First-principles data

orthorhombic GdPd2Si (#62)
functional: r2SCAN
modulus of rigidity (G): 46.8 GPa
modulus of elasticity: 125 GPa